When AlN:Be,Sn (12.5 and 12.5 cat%, respectively), layered hexagonal structure with the layers fixed flat (stress-free, Al₃₆Be₆Sn₆N₄₈ SQS supercell, one configuration) is calculated with DFT (PBEsol) (remark: the same calculation in HSE06 missed its lab check), the calculated band gap (counting any defect levels) is 1.33 eV. We ran HSE06 hybrid DFT on the Pd interstitial in luzonite Ga₀.₇₅Al₀.₂₅As [P4̄3m, cubic] (ordered alloy) (remark: a lower state may be missing; a charge may not be stable; this method missed its lab check) and found that its highest stable charge is 1 e and its lowest stable charge is 0.00 e. When an H atom (neighbours Zn at 1.68 Å (which has 3 O), Zn at 1.74 Å (4 O), In at 2.29 Å (4 O); nearest O at 2.74 and 2.88 Å) at an O vacancy holding two H (charge +2; as one H on metal and a hydroxyl; the missing O was bonded to 1 In, 1 Ga and 2 Zn; nearest metals Zn at 2.0 Å, Zn at 2.0 Å, In at 2.2 Å, Ga at 2.4 Å and Zn at 3.4 Å) in In-Ga-Zn oxide (amorphous, 1:1:2 metal atomic ratio) is calculated with HSE06 on r2SCAN geometries (remark: such values missed their lab check, which had only other elements; a learned potential made the glass), the quadrupole coupling C_Q of ²H is -0.043 MHz and the field-gradient asymmetry η is 0.61. When the transition state for the gas-phase protolysis reaction SiBr₄ + CH₃SH → SiBr₃SCH₃ + HBr (on the S = 0 spin surface) is calculated with ωB97X-D3(BJ), the H-Br distance (forming bond) is 1.89 Å and the H-Br Mayer bond order (forming bond) is 0.30. When a surface Hf atom (bonded to 5 O, and to F of the adsorbate; 0.9 Å below the adsorbate-free surface's top heavy atom; one of 2 alike) beside reacted XeF2 (split into Xe (on Hf) and 2 × F (on Hf)) on bare monoclinic HfO2(001) (coverage 0.95 per nm²) is calculated with HSE06 ΔSCF on r2SCAN+rVV10 geometries (remark: its lab check passed, but had no case like this; the surface is metastable, as it has a lower form; its calibration, in a metal, may not carry over; other products may be lower; less sure for a transition metal in a compound), the core-level Hf 4f7/2 binding energy (from the vacuum level of the adsorbate-free surface, calibrated to one measured line) is 21.93 eV. When AlI₃* → AlI₂* + I* on Br-precovered Al/Sc-terminated Al₃Sc(111) (7.7 Br/nm²) (1.16 nm² of surface per periodic cell) is calculated with r2SCAN+rVV10//rev-vdW-DF2 (remark: the same calculation in rev-vdW-DF2 missed its lab check on clean surfaces' barriers), the activation barrier from the adsorbed reactant is 1.75 eV and the energy of the transition state relative to the gas-phase reactant is 1.00 eV. We ran r2SCAN meta-GGA on molecular O₂ at an interstitial site in a-InGaZnO₄ with a reduced density of 5.53 g/cm³ (remark: a learned potential made the glass; not checked against measurements; it may sooner change its charge at most sites; a lower hop is often missed; one hop doesn't show how mobile it is) and found that its standard deviation over sites beside voids of the lowest single-hop barrier (charge 0, O2 moves to another place) is 0.81 eV. When the gas-phase reaction WO(NH₂)F₃ + NH₃ → WO(NH₂)₂F₂ + HF is calculated with collision-limit rate theory on r2SCAN-D4//ωB97X-D3(BJ) (remark: the same calculation in ωB97M-V missed its lab check on rates; no saddle was found, and the real rate may be far lower), the log10 of an upper bound on the rate constant in cm³ molecule⁻¹ s⁻¹ (100 °C, high-pressure limit) is -17.2, the log10 of an upper bound on the rate constant in cm³ molecule⁻¹ s⁻¹ (200 °C, high-pressure limit) is -15.6, the log10 of an upper bound on the rate constant in cm³ molecule⁻¹ s⁻¹ (300 °C, high-pressure limit) is -14.6 and the log10 of an upper bound on the rate constant in cm³ molecule⁻¹ s⁻¹ (400 °C, high-pressure limit) is -13.8. We ran r2SCAN on HSE06 geometries on Os on Al's site in alpha-Al2O3 [R-3c] (charge +2, spin 3/2, about C3 symmetry, nucleus: Al with 6 O at 1.84 to 1.98 Å, 3.52 Å from the atom with the most spin, mean of 3 alike) and found that its net spin on the atom (in its Voronoi cell) is 0.003 electrons. We ran r2SCAN meta-GGA on Cd impurity in niobium disilicide [P6₂22, hexagonal] (chemical potentials bounded by the elemental phases or spontaneous vacancy formation, competing compounds not considered) (remark: not checked against measurements) and found that its equilibrium activation energy of diffusion as an interstitial, from its most stable site (Nb-rich) is 5.15 eV and its equilibrium activation energy of diffusion as an interstitial, from its most stable site (Si-rich) is 4.35 eV. When a Zn atom (neighbours O at 1.96, 1.97 and 2.06 Å; H at 1.82 Å; nearest metal Ga at 2.97 Å; 1.82 Å from the defect) at an O vacancy with one H 2.5 Å away (charge -1; as H on metal; the missing O was bonded to 2 In, 1 Ga and 1 Zn; the metals nearest to the vacant site are In at 1.6 Å, Ga at 1.7 Å, Zn at 2.3 Å, In at 2.6 Å and In at 3.5 Å) in In-Ga-Zn oxide (amorphous, 2:3:1 metal atomic ratio) is calculated with HSE06 ΔSCF on r2SCAN geometries (remark: not checked against measurements; a learned potential made the glass; metals trap two of the electrons, and in HSE06 such forms are almost never as stable as charge +1; without the cell's charged background, about 0.2 eV higher per unit of positive charge), the core-level Zn 2p binding-energy shift (relative to its element's mean in the defect-free film) is 0.27 eV. We ran PBEsol ΔSCF on r2SCAN geometries on a Ta atom (bonded to 1 O at 1.77 Å and 5 N at 2.12 to 2.38 Å; bonded to the added O; in the electrode's outer plane) at interstitial O (2.0 Å into the amorphous Al2O3 from the electrode's outer plane) in a stack of amorphous Al₂O₃ sandwiched between TaN(001) electrodes with 4.8 additional O atoms/nm² (remark: atoms' shifts narrowly missed their lab check; one small model of the interface; the stack has a lower, rebuilt form; includes a wider rearrangement of the stack; atoms move off their sites) and found that its core-level Ta 4f binding-energy shift (relative to the same atom without the defect) is -0.07 eV, its initial-state part of the Ta 4f shift (relative to the same atom without the defect) is -0.09 eV and its final-state (screening) part of the Ta 4f shift (relative to the same atom without the defect) is 0.02 eV. We ran r2SCAN on HSE06 geometries on a substitutional Pd impurity at the Zn site in wurtzite zinc monoxide [P6₃mc, hexagonal] (+1 charge state, S = 3/2, near-C3v symmetry) and found that its net spin on all the O atoms is 1.31 electrons, its net spin on all the Pd atoms is 1.60 electrons and its net spin on all the Zn atoms is 0.09 electrons. When the F-N pair (F_O–N_O) in hexagonal lanthanum sesquioxide (charge -2, at a 6-fold site of O and a 4-fold site of O, C1 symmetry, local vibrational mode: the only one) is calculated with r2SCAN meta-GGA (remark: its lab check passed, but had no case like this; may lie within the host's longitudinal optical band), the harmonic wavenumber is 582 cm-1, the harmonic wavenumber (70-site cell, one k-point) is 591 cm-1 and the harmonic wavenumber (¹⁵N in place of ¹⁴N at the defect's N) is 568 cm-1. When polar orthorhombic (Pca21) Hf0.5Zr0.5O2 with uncompensated vacancies on 3.12% of the O sites ((111) film at +2% biaxial strain, one quasi-random Hf16Zr16O62 cell, uniform polarization reversal with oxygen crossing the cation planes, through Pbcm) is calculated with DFT-LDA (remark: the same calculation in r2SCAN+rVV10 missed its lab check; real films switch at far lower fields), the intrinsic coercive field from the path's steepest slope (forward) is 15.8 MV/cm and the intrinsic coercive field from the path's steepest slope (backward) is 16.3 MV/cm. We ran rev-vdW-DF2 on CH3CHCHC(CH3)O adsorbed on Al/Cu-terminated θ-CuAl2(101) and found that its shortest bond from adsorbate C to surface Al is 2.06 Å, its shortest bond from adsorbate C to surface Cu is 2.17 Å, its shortest bond from adsorbate O to surface Al is 1.78 Å, its longest C-C bond length within the adsorbate is 1.53 Å and its C-O bond length within the adsorbate is 1.35 Å. When an F atom (bonded to Pt of the surface) of the adsorbed product of the step MoF6 → MoF5* + F* on clean Pt(111) surface (at a coverage of 0.94/nm²) is calculated with r2SCAN on r2SCAN+rVV10 geometries (remark: the program warned about the relaxation's electronic state; the product may have lower forms), the Bader charge of F (ground state) is -0.55 e, the Bader charge of F (with the core hole, counting its charge) is 0.01 e and the adsorbate's gain of Bader electrons with the core hole (which overstates the charge transfer) is 0.54. We ran r2SCAN meta-GGA on an F-decorated regular Ge-Ge bond near the Ge(001)/nitrided GeO₂ interface (1.1 Å from interface 2 on the Ge side) (remark: one site in one model; the passivant doesn't stay bonded at the defect; not checked against measurements) and found that its binding energy (positive if bound) relative to interstitial F 7.0 Å into the Ge (Fermi level at the CBM of Ge) is 0.50 eV. We ran r2SCAN with semicore states on a Zn atom (bonded to 4 O at 1.91 to 1.96 Å) in amorphous oxide of In and Zn in the atomic ratio 2:1 (pristine, quenched model 5) (remark: such values missed their lab check; a learned potential made the glass) and found that its quadrupole coupling C_Q of ⁶⁷Zn is 15.4 MHz. When a near-interface V_Ga at Al₂SiO₅/GaN(0001) (depth 0.8 Å in GaN, interface 1 = Ga-polar (0001) GaN meeting Al₂SiO₅, 3 N + 1 O nearest neighbours) is calculated with HSE06 hybrid DFT (remark: one site in one model; a metastable level; the defect moves or rebonds away from this site; includes a wider rearrangement of the stack; not converged with the cell's size; a broken-symmetry spin state; this method missed its lab check), the transition level above valence band of GaN (+3/0) is 1.37 eV. We ran ωB97X-D3(BJ) on the vapor-phase ligand metathesis of Ta(CH₃O)₅ with Zn(C₂H₅)₂ giving Ta(C₂H₅)(CH₃O)₄ and Zn(C₂H₅)(CH₃O) and found that its Ta-O distance (reacting bond in the first reactant) is 1.92 Å, its Ta-O Mayer bond order (reacting bond in the first reactant) is 1.05, its Hirshfeld charge on the Ta in the first reactant is 0.87 e, its Zn-C distance (reacting bond in the second reactant) is 1.96 Å, its Zn-C Mayer bond order (reacting bond in the second reactant) is 0.97 and its Hirshfeld charge on the Zn in the second reactant is 0.48 e. When Cu atom migration along the coincidence-matched Rh(111)/TiN(111) heterointerface with N-terminated TiN (commensurate 16:13 interface supercell, rotated 13.9°, TiN strained -0.4%/-0.4%) is calculated with RPBE (remark: the same calculation in r2SCAN missed its lab check; an idealized interface), the migration barrier of the pair of substitutional Cu and a vacancy on Rh sites (along [-101]) is 1.38 eV and the migration barrier of the pair of substitutional Cu and a vacancy on Rh sites (along [1-21]) is 1.38 eV. We ran rev-vdW-DF2 on the reaction Mo(N(CH3)2)4(NH2)* + H* → Mo(N(CH3)2)3(NH2)* + HN(CH3)2* on Mo/N-terminated β-Mo2N(001) (remark: this method missed its lab check) and found that its activation barrier from the separately adsorbed reactants is 1.10 eV. We ran DD-r2SCAN on a substitutional Rh impurity at the Ga site in zinc blende gallium monoarsenide [F4̄3m, cubic] (spin magnetic moments of 1 and 2 μB in charge states +1 and 0, respectively) (remark: the spin is unsure; from an extrapolated curve; such barriers missed their lab check, and real ones can be far lower) and found that its classical capture barrier from the configuration-coordinate curves (electron capture at charge +1) is 1.15 eV and its classical capture barrier from the configuration-coordinate curves (hole capture at charge 0) is 0.19 eV. We ran harmonic transition-state theory on RPBE//rev-vdW-DF2 on the reaction Al(N(CH3)2)2Cl* → Al(N(CH3)2)Cl* + N(CH3)2* on Al/Cu-terminated η2-CuAl(001) (axes b < c < a) (remark: the barrier may be too low, as DFT didn't follow the whole path) and found that its log10 of the forward rate constant in s⁻¹ (200 °C) is 4.0, its log10 of the forward rate constant in s⁻¹ (300 °C) is 5.7, its log10 of the forward rate constant in s⁻¹ (400 °C) is 6.9, its log10 of the backward rate constant in s⁻¹ (300 °C, per site at unit coverages) is 6.4 and its log10 of the reaction probability per collision from the gas (300 °C) is -1.1. When HN(CH₃)₂ adsorbed on the (100) facet of NiAl with Al as the terminating layer is calculated with rev-vdW-DF2, the zero-point energy change on adsorption is 0.07 eV, the net Bader charge on the adsorbate is -0.16 e, the work function change on adsorption (one adsorbate per 1.0 nm²) is -0.91 eV and the highest harmonic wavenumber of the adsorbate is 3206 cm-1. When Al diffusion along the coherent interface of Cu(111) with two sheets of h-BN (commensurate 1:1 interface supercell, rotated 0°, BN strained 0.7%/0.7%) is calculated with rev-vdW-DF2 (remark: the same calculation in r2SCAN missed its lab check; an idealized interface), the energy of the substitutional Al above the most stable state of Al there is 0.00 eV, the energy of the pair of substitutional Al and a vacancy on Cu sites above the most stable state of Al there is 0.87 eV and the energy of the Al interstitial or interstitialcy above the most stable state of Al there is 1.13 eV. When the S-S pair (S_Si–S_Si) in diamond cubic elemental silicon [Fd3̄m, cubic] (charge +1, spin 1/2, about D3d symmetry, nucleus: Si with 4 Si at 2.35 to 2.37 Å, 3.8 Å from the atom with the most spin, mean of 12 alike) is calculated with DD-PBE0 on HSE06 geometries (remark: probably depends on the cell's size; sensitive to the k-mesh), the net spin on the atom (in its Voronoi cell) is 0.009 electrons. We ran HSE06 hybrid DFT on the Sr-vacancy pair (Sr_Zr–V_O) in monoclinic zirconium(IV) oxide (charge +1, spin 1/2, on the O site with 3 Zr at a mean 2.09 Å, about C1 symmetry, nucleus: O with 3 Zr at 2.04 to 2.11 Å, 2.7 Å from the atom with the most spin) (remark: this charge is never the stable one) and found that its net p spin on the atom (in its PAW sphere) is 0.017 electrons. We ran RPBE on rescaled rev-vdW-DF2 geometries on outward diffusion of N at the Sc-terminated ScSi(010) surface (axes c < a < b, 1.7 N atoms/nm², from its most stable site 2.15 to 4.3 Å deep to that up to 2.15 Å deep) (remark: not checked against measurements; run without spin, though it may be magnetic) and found that its overall barrier (without zero-point energy) is 0.96 eV. When an O atom (bonded to Mo, and to Y of the surface) of intact adsorbed MoO2Cl2 on bare bixbyite Y2O3(111) (coverage 0.52 per nm²) is calculated with r2SCAN ΔSCF on r2SCAN+rVV10 geometries (remark: not checked against measurements; partly dissociated, with a bond stretched by over 18%; at best metastable, as a reacted form is lower; less sure, as electrons probably drifted into a level that the hole pulls down), the core-level O 1s binding-energy shift (relative to O bonded to Mo in gaseous MoO2Cl2) is -2.51 eV and the final-state (screening) part of the O 1s shift (relative to O bonded to Mo in gaseous MoO2Cl2) is -1.45 eV. When a substitutional Hf impurity at the Zn site in ordered Mg₀.₁₂₅Zn₀.₈₇₅Se [F4̄3m, cubic] (ordered compound, not a random alloy, Wyckoff site 4b, 4 × Se at d_avg = 2.47 Å) is calculated with r2SCAN with HSE06 band edges (remark: a lower state may be missing; a further charge may be stable), the highest stable charge is 2 e and the lowest stable charge is 0.00 e.